Computed values

With DFT-PBE, we obtain for SnHfTeSSe2 (space group P1) a calculated energy gap of 0.68 eV. With DFT-r2SCAN, we obtain for the (1 0 0) face of Al5Ag (space group C2/m) (7.1 Å film) an electron work function of 4.10 eV. With DFT-HSE06, we obtain for the (110) surface of InN (space group F-43m) (14.1 Å film) a calculated smallest valence-to-conduction band gap at the same k-point of 0.912 eV. Experimentally, bulk InN (zincblende, F-43m) has a band gap of 0.61 eV (direct). Calculations on a 2D sheet of GeS with DFT-HSE06 yield an electron affinity (EA) of 3.08 eV. With revTPSS, we obtain for AlTa3Si2C5 (space group Cm) a density of states within about 0.4 eV of the Fermi energy of 0.173 states/eV per atom. Calculations on the (11-20) surface of ScCuS2 (space group P3m1) (3.8 Å film) with DFT-HSE06 yield a VBM depth below vacuum of 6.05 eV. With PBE+D3(BJ), we obtain for a 2D sheet of NbAlAs2Br2 (space group Pm) (2 layers) a cleavage energy of 0.38 J/m2. Calculations on cerium substituting for lanthanum in AgLaO2 (space group R-3m) (1 in 7) with PET-OMat-S (machine-learned potential) yield a substitution energy E_sub of -0.37 eV.